Computed values

* silicon-rich hydrogenated amorphous silicon nitride (SiN:H) with 13% H (modelled as Si52N56H16), reaction Si-N + H2 → Si-H + H-N of one molecule with one Si-N bond, mean over 3 typical bonds: rev-vdW-DF2 on r2SCAN+rVV10 geometries (remark: the same calculation in r2SCAN+rVV10 missed its lab check on reaction energies; the glass is a bond-switching model; at some sites the attacked bond doesn't fully break) Δ_rE relative to the infinitely separated molecule and glass, negative if exoergic 1.12 eV
* β-Si3N4 (P63/m), C on N's site, charge +1, on the N site with 3 Si at 1.73 Å, atom: Si with 3 N at 1.72 to 1.73 Å and 1 C at 1.90 Å, 1.9 Å from the defect: PBEsol ΔSCF on r2SCAN geometries (remark: such values missed their lab check; the frozen core may make Si's shifts 10 to 20% too large) Si 2p core-level shift (CLS) referenced to the ideal bulk crystal 0.25 eV
* CH3C(CH3)C(CH3)CH3 on the (10-15) surface of ruthenium: detailed balance with unit sticking on rev-vdW-DF2 (remark: this method missed its lab check on binding energies) log10 k_des (s⁻¹) at 200 °C -2.3, log10 k_des (s⁻¹) at 300 °C 1.3, log10 k_des (s⁻¹) at 400 °C 3.8
* intermediate in the aqueous oxidation of the Ge-H bond of GeH(SiH3)F-H (a cluster model of SiGe) by H2O2, 3 further explicit waters, etchant at 1 mol/L, multistep oxidation; at this point: adduct: B3LYP-D4/C-PCM Ge–H_LG distance (LG: leaving group) 1.535 Å, germanium–oxygen distance in the new bond 2.015 Å, angle of the new bond relative to the bond to the leaving group 92 degrees
* NiAl(110) slab, initially bare, with F surface coverage of 26.0 atoms per square nanometre, reaction F(g) → F(surface), 0.92 nm² supercell: rev-vdW-DF2//r2SCAN+rVV10 (remark: r2SCAN+rVV10 missed its lab check; a rebuilt layer, which a real surface needn't reach) integral reaction energy at this coverage, averaged from zero coverage -5.42 eV
* gaseous WSCl2⁻, anion of: dichlorosulfidotungsten: ωB97M-V//ωB97X-D3(BJ) (remark: a ground state's spin is unsure) spin multiplicity of the ground state 2
* amorphous HfO2 with 6.7 OH per nm², AsH3 adsorbed, 1.19 nm² cell: transition-state theory on ωB97M-V//r2SCAN+rVV10 (remark: not checked against measurements; one patch of a glass that a learned potential made) activation energy of non-dissociative desorption at 250 °C (Arrhenius) 0.47 eV, log10 k_des (k_des in s⁻¹) for desorption of the intact molecule at 150 °C 9.1, log10 k_des (k_des in s⁻¹) for desorption of the intact molecule at 250 °C 10.2, log10 k_des (k_des in s⁻¹) for desorption of the intact molecule at 350 °C 10.9, log10 k_des (k_des in s⁻¹) for desorption of the intact molecule at 450 °C 11.4
* gaseous GeCl(NH2)⁻, doublet, anion of: amidochlorogermanium: ωB97X-D3(BJ) zero-point vibrational energy 0.696 eV, lowest harmonic vibrational wavenumber 161 1/cm, highest normal-mode frequency (harmonic) 3585 1/cm